Calculations on the reaction SiH3(NiPr2) → SiH2(NiPr2)* + H* (SiH3(NiPr2) = (diisopropylamino)silane) at a full inhibitor layer of butanethiol (bound by BuSH → C4H9S* + ½ H2; 6.1 per nm²) on clean W(110) (10 Pa gas pressure, 1.48 nm² cell) with transition-state theory on r²SCAN+rVV10 (remark: not checked against measurements; from a constrained structure, not a true saddle; with estimated vibrations) yield a Arrhenius activation energy of the reaction from the adsorbed state (250 °C) of 5.68 eV, a log10 of the prefactor of the reaction from the adsorbed state in s⁻¹ (250 °C) of 12.0, a log10 of the rate constant of the reaction from the adsorbed state in s⁻¹ (250 °C) of -42.7 and a log10 of the reaction probability per collision (250 °C) of -57.9.